{"compound": "Cu2SnO4", "space_group": "Fd-3m", "method": "r2SCAN", "electronic DOS in a window of about ±0.4 eV centered on the Fermi energy [states/eV per atom]": 0.524, "spin polarization ratio near the Fermi energy [%]": -98.46, "largest single-site spin moment (m_max) [μ_B]": 0.685}
{"compound": "orthorhombic Ti2PtNiSi2", "space_group": "Pmn2_1", "system": "(010) in-plane biaxial strain of +1.5%", "method": "PBEsol", "electronic DOS in a window of about ±0.4 eV centered on the Fermi energy [states/eV per atom]": 0.504, "strain energy per atom [meV per atom]": 6.697, "mean in-plane stress (negative in compression) [GPa]": 5.228}
{"compound": "trigonal Pt5SSe6Te3", "space_group": "P3m1", "system": "(0001) in-plane biaxial strain of -1%", "method": "r2SCAN+D3(BJ)", "electronic DOS in a window of about ±0.4 eV centered on the Fermi energy [states/eV per atom]": 0.306, "strain energy per atom [meV per atom]": 1.636, "mean in-plane stress (negative in compression) [GPa]": -1.319}
{"compound": "V4AlS8", "space_group": "F-43m", "method": "PBE", "electronic DOS in a window of about ±0.4 eV centered on the Fermi energy [states/eV per atom]": 0.406, "spin polarization ratio near the Fermi energy [%]": -27.91, "largest single-site spin moment (m_max) [μ_B]": 1.207}
{"compound": "spinel dicobalt silicate", "method": "r2SCAN", "electronic DOS in a window of about ±0.4 eV centered on the Fermi energy [states/eV per atom]": 0.586, "spin polarization ratio near the Fermi energy [%]": -99.95, "largest single-site spin moment (m_max) [μ_B]": 2.681, "measured": "Co2SiO4 (orthorhombic, Pnma): ordered moment = 3.3 μB (for Co, 4.2 K)"}
{"compound": "IrCo", "space_group": "R-3m", "method": "LDA", "electronic DOS in a window of about ±0.4 eV centered on the Fermi energy [states/eV per atom]": 1.282, "largest single-site spin moment (m_max) [μ_B]": 1.303}
{"compound": "Mn3Co3S8", "space_group": "R-3m", "system": "+1.2% biaxial strain in the (0001) plane", "method": "PBE", "electronic DOS in a window of about ±0.4 eV centered on the Fermi energy [states/eV per atom]": 0.590, "spin polarization ratio near the Fermi energy [%]": 20.34, "largest single-site spin moment (m_max) [μ_B]": 2.950, "strain energy per atom [meV per atom]": 1.750, "mean in-plane stress (negative in compression) [GPa]": 1.601}
{"compound": "HfTi5C3N3", "space_group": "Cm", "method": "rSCAN", "electronic DOS in a window of about ±0.4 eV centered on the Fermi energy [states/eV per atom]": 0.298}
{"compound": "Au3Ag4In5", "space_group": "Cm", "system": "-2.25% biaxial strain in the (010) plane", "method": "optB88-vdW", "electronic DOS in a window of about ±0.4 eV centered on the Fermi energy [states/eV per atom]": 0.310, "mean in-plane stress (negative in compression) [GPa]": -2.709}
{"compound": "monoclinic Cu2P2S7", "space_group": "C2/m", "method": "LDA", "electronic DOS in a window of about ±0.4 eV centered on the Fermi energy [states/eV per atom]": 0.512}
{"compound": "orthorhombic WPO5", "space_group": "Pnma", "system": "+1% equibiaxial strain in (001), other strain components zero", "method": "PBE", "remark": "doubtful", "electronic DOS in a window of about ±0.4 eV centered on the Fermi energy [states/eV per atom]": 0.366}
{"compound": "La3YFe4O12", "space_group": "Im-3m", "system": "on the lattice of La3YAl4O12", "method": "LDA", "electronic DOS in a window of about ±0.4 eV centered on the Fermi energy [states/eV per atom]": 0.515, "spin polarization ratio near the Fermi energy [%]": -66.41, "largest single-site spin moment (m_max) [μ_B]": 2.129}